DFT results

The neutral point defect V(Si) (site 5 of 7) in SnSi₇C₈ (Pm, No. 6) (supercell size: 32 atoms) was studied in HSE06@PBE, where its calculated gap between filled and empty levels equals 1.194 eV.

ScAlIn2O6 (R3) was studied in SevenNet-l3i5 (machine-learned potential), where its shear modulus (Hill average) equals 72.02 GPa, its Young's modulus (Hill average) equals 189.4 GPa, its elastic constant C11 equals 295.5 GPa, its elastic constant C12 equals 151.9 GPa, its elastic constant C13 equals 106.5 GPa and its elastic constant C33 equals 234.7 GPa.

Al₂PSb (Pmm2, No. 25) was studied in PET-OMat-S (machine-learned potential), where its volume equals 25.1 Å³ per atom.

Within RPBE, Al₄CoRu₃ (Im3̄m, No. 229) is found to have a volume of 13.4 Å³ per atom.

The (110) surface of L10 PtZn (12.2-Å-thick slab) was studied in PBE, where its work function equals 4.69 eV.

Within Stillinger-Weber (force field), CdHg₃Se₄ (P4̄3m, No. 215) is found to have a longitudinal speed of sound in a polycrystal of 3.256 km/s, a transverse speed of sound in a polycrystal of 1.683 km/s and an elastic Debye temperature of 184.6 K.

The neutral point defect Liᵢ in Mg₂CdZnO₄ (P3m1, No. 156) (supercell size: 32 atoms) was studied in PBE, where its largest shift of a host atom equals 0.155 Å.

Within r²SCAN, MgTiAgTl (F4̄3m, No. 216) is found to have a volume of 19.2 Å³ per atom.